Calculations on the reaction [C2H2N3]* + MoCl5 → Cl* + [C2H2N3]MoCl4 at a full inhibitor layer of 1,2,4-triazole (bound by triazole + OH* → C2H2N3* + H2O; 3.4 per nm²) on amorphous SiO2 film surface with an areal OH density of 4.1/nm² (simulation cell cross-section 1.45 nm²) with HSE06-D3(BJ)//r2SCAN+rVV10 (remark: not checked against measurements; one patch of a glass that a learned potential made; the slab has a lower form) yield a transition-state energy (relative to the separated reactants) of -0.27 eV, an activation barrier (from the adsorbed state) of 1.26 eV, a reaction energy (from the separated reactants to the adsorbed products) of -0.62 eV and a reaction energy (from the separated reactants to the separated products) of 0.24 eV.
Calculations on the reaction ZrCl4 → ZrCl3* + Cl* at a full inhibitor layer of (dimethylamino)trimethylsilane (bound by SiMe3(NMe2) → SiC5H14N* + ½ H2; 2.0 per nm²) on bare tungsten(110) (simulation cell cross-section 1.48 nm²) with r2SCAN+rVV10 (remark: not checked against measurements; a higher saddle may lie on the way; an unconfirmed saddle; the inhibitors move aside, over an unknown barrier) yield a transition-state energy (relative to the separated reactants) of -1.53 eV and an activation barrier (from the adsorbed state) of 0.24 eV.
With r2SCAN+rVV10, we obtain for the reaction [C4H11O3P]* + Ru(dmbd)(CO)3 → [C4H11O3P]Ru(dmbd)(CO)2* + CO (Ru(dmbd)(CO)3 = tricarbonyl(2,3-dimethylbutadiene)ruthenium) at a full inhibitor layer of butylphosphonic acid (bound by BuPO3H2 → PC4H10O3* + ½ H2; 5.7 per nm²), less one molecule per cell, on bare ruthenium(0001) (simulation cell cross-section 1.57 nm²) (remark: not checked against measurements; a higher saddle may lie on the way; a spectator ligand has slipped on or left its metal; the reference layer relaxed to a lower form) a transition-state energy (relative to the separated reactants) of 2.40 eV and an activation barrier (from the adsorbed state) of 2.84 eV.
Calculations on the reaction Mo(CO)6 → Mo(CO)5* + CO at a full inhibitor layer of CF3COOH (bound by CF3COOH + NH2* → C2O2F3* + NH3; 3.4 per nm²) on amorphous Si3N4 film surface with NH2 and NH site densities of 4.3 and 4.3 nm⁻², respectively (simulation cell cross-section 1.16 nm²) with ωB97M-V//r2SCAN+rVV10 (remark: not checked against measurements; from a constrained structure, not a true saddle; its edge-sharing tetrahedra may be unusually reactive; one patch of a glass that a learned potential made; the slab has a lower form) yield a transition-state energy (relative to the separated reactants) of 1.06 eV, an activation barrier (from the adsorbed state) of 1.76 eV and a shift of the transition-state energy by the inhibitor (inhibited less uninhibited surface, each at its best site) of 0.49 eV.
Calculations on the reaction Ru(tmm)(CO)3 → Ru(tmm)(CO)2* + CO (Ru(tmm)(CO)3 = tricarbonyl(trimethylenemethane)ruthenium) at a full inhibitor layer of acetic acid (bound by AcOH + OH* → C2H3O2* + H2O; 6.7 per nm²), less one molecule per cell, on amorphous HfO2 film surface with an areal OH density of 6.7/nm² (simulation cell cross-section 1.19 nm²) with HSE06-D3(BJ)//r2SCAN+rVV10 (remark: not checked against measurements; a surface atom is drawn up, over an unknown barrier; from a constrained structure, not a true saddle; one patch of a glass that a learned potential made) yield a transition-state energy (relative to the separated reactants) of 4.55 eV, an activation barrier (from the adsorbed state) of 5.10 eV and a shift of the transition-state energy by the inhibitor (inhibited less uninhibited surface, each at its best site) of 3.83 eV.